First-principles data

lutetium-doped zinc blende Al₀.₈₃Sc₀.₁₇N, 8.33 at.% on the cation sublattice, cell and ions relaxed to zero stress, single Al₃₆Sc₈Lu₄N₄₈ SQS cell
functional: DFT-LDA
remark: not checked against measurements
relative energy with respect to the wurtzite phase: 88.9 meV per formula unit

layered hexagonal polymorph of AlN (kept unbuckled) with scandium on 16.7% of all metal sites (those of one basal plane filled before the adjacent plane is started), relaxed lattice, Al₄₀Sc₈N₄₈ simulation cell
functional: DFT (r2SCAN)
remark: not checked against measurements
relative energy with respect to the wurtzite phase: 155.3 meV per formula unit

layered hexagonal polymorph of AlN (kept unbuckled) with boron on 8.33% of all metal sites (those of one basal plane filled before the adjacent plane is started), relaxed lattice, Al₄₄B₄N₄₈ simulation cell
functional: DFT (r2SCAN)
remark: not checked against measurements
relative energy with respect to the wurtzite phase: 296.5 meV per formula unit

magnesium and tantalum co-doped GaN, hexagonal BN-like polymorph with planarity enforced, 25% and 12.5% of cation sites respectively, cell and ions relaxed to zero stress, single Ga₃₀Mg₁₂Ta₆N₄₈ SQS cell
functional: DFT (PBEsol)
remark: not checked against measurements
relative energy with respect to the wurtzite phase: 195.4 meV per formula unit

gallium-doped zinc blende Al₀.₈₃Sc₀.₁₇N, 33.3 at.% on the cation sublattice, cell and ions relaxed to zero stress, single Al₂₄Ga₁₆Sc₈N₄₈ SQS cell
functional: DFT (PBEsol)
remark: not checked against measurements
relative energy with respect to the wurtzite phase: 51.8 meV per formula unit

layered hexagonal (held flat) GaN with Ca on 12.5% of the cation sites and Ti on 12.5% of the cation sites, stress-free, one quasi-random Ga36Ca6Ti6N48 cell
functional: DFT-LDA
remark: not checked against measurements
relative energy with respect to the wurtzite phase: 281.3 meV per formula unit

B3 (zinc blende) AlN substitutionally doped with 4.17 cation% Be and 4.17 anion% O, cell and ions relaxed to zero stress, single Al₄₆Be₂N₄₆O₂ SQS cell
functional: HSE06 on r²SCAN+rVV10 geometries
remark: not checked against measurements
relative energy with respect to the wurtzite phase: 52.5 meV per formula unit

layered hexagonal (held flat) AlN with Si on 12.5% of the cation sites and compensating vacancies on 4.17% of the cation sites, stress-free, one quasi-random Al40Si6N48 cell
functional: HSE06 on r²SCAN+rVV10 geometries
remark: not checked against measurements
relative energy with respect to the wurtzite phase: 219.0 meV per formula unit

co-substituted layered hexagonal GaN (no buckling allowed) with Mg at a cation fraction of 4.17% and O at an anion fraction of 4.17%, cell and ions relaxed to zero stress, single Ga₄₆Mg₂N₄₆O₂ SQS cell
functional: r²SCAN+rVV10
remark: not checked against measurements
relative energy with respect to the wurtzite phase: 445.4 meV per formula unit

Mg+V co-substituted AlN in the zinc blende structure (cation site fractions: Mg 33.3%, V 16.7%), cell and ions relaxed to zero stress, single Al₂₄Mg₁₆V₈N₄₈ SQS cell
functional: HSE06 on r²SCAN+rVV10 geometries
remark: not checked against measurements
relative energy with respect to the wurtzite phase: 45.4 meV per formula unit

Al₀.₇₅Sc₀.₂₅N with 12.5% cation-site La doping in the layered-hexagonal (h-BN-type) phase, layers held planar, cell and ions relaxed to zero stress, single Al₃₀Sc₁₂La₆N₄₈ SQS cell
functional: DFT (PBEsol)
remark: not checked against measurements
relative energy with respect to the wurtzite phase: 120.2 meV per formula unit

zinc blende Ga0.75Sc0.25N with In on 12.5% of the cation sites, stress-free, one quasi-random Ga30Sc12In6N48 cell
functional: DFT-LDA
remark: not checked against measurements
relative energy with respect to the wurtzite phase: 44.7 meV per formula unit